Simulation summary

Formula  Symmetry  Functional  Result
tetragonal MgCu<sub>3</sub>Al<sub>2</sub>  P4/mmm  r2SCAN meta-GGA  NN Cu–Al separation 2.52 Å; NN Mg–Cu separation 2.73 Å
Na2Ag2HfTe4  C2/m  r2SCAN+rVV10  DOS-weighted average of E − E<sub>F</sub> over occupied Te 5p states -3.01 eV
Mn2GaC  R-3m  r2SCAN meta-GGA  net magnetic moment μ 0.00 μB per atom
cubic Hf<sub>6</sub>Rh<sub>7</sub>Ga<sub>16</sub>  Fm-3m  r2SCAN meta-GGA  ε<sub>2</sub>^inter(0.5 eV) 60; ε<sub>2</sub>^inter(0.75 eV) 28; ε<sub>2</sub>^inter(1 eV) 32; ε<sub>2</sub>^inter(1.25 eV) 20; ε<sub>2</sub>^inter(1.5 eV) 18; ε<sub>2</sub>^inter(2 eV) 20
tetragonal UNiP<sub>2</sub>  I4/mmm  HSE06 hybrid DFT  computed band gap 0.00 eV
Rb2CuHCl6  I4/mmm  r2SCAN+rVV10  E<sub>hull</sub> 3 meV/atom; atomisation energy per atom 2.95 eV atom⁻¹; calculated density 3.09 g/cc
rhombohedral TlYIn<sub>2</sub>I<sub>6</sub>  R3  r2SCAN+rVV10  occupation n_6s per Tl atom 2.0; normalized first moment of the occupied Tl 6s projected density of states about the VBM -4.43 eV; occupation n_6p per Tl atom 0.9; occupation n_4d per Y atom 1.8; occupation n_5s per In atom 2.0; normalized first moment of the occupied In 5s projected density of states about the VBM -2.67 eV
Sr2CeS4  Pbam  r2SCAN+rVV10  E<sub>hull</sub> 22 meV/atom; atomisation energy per atom 5.22 eV atom⁻¹; calculated density 3.95 g/cc
orthorhombic Sr<sub>3</sub>AlAs<sub>3</sub>  Pnma  r2SCAN+rVV10  electric field gradient V<sub>zz</sub> at Al -1.02 ×10²¹ V/m²; EFG asymmetry parameter η at the Al site 0.45; size of the Al NMR quadrupolar coupling C<sub>Q</sub> 3.62 MHz; highest NQR transition frequency for Al 1.05 MHz
orthorhombic CuTaVS<sub>4</sub>  Imma  r2SCAN meta-GGA  D(E<sub>F</sub>) with spin-orbit interaction 0.33 per eV per atom; cohesive energy with SOC 5.02 eV atom⁻¹
Ba3Y2H2O5  Imm2  r2SCAN meta-GGA  E<sub>hull</sub> 4 meV/atom; atomisation energy per atom 5.48 eV atom⁻¹; calculated density 5.01 g/cc
orthorhombic Tl<sub>2</sub>TiCl<sub>5</sub>  Pmmm  r2SCAN+U+rVV10  enthalpy of formation -1.52 eV atom⁻¹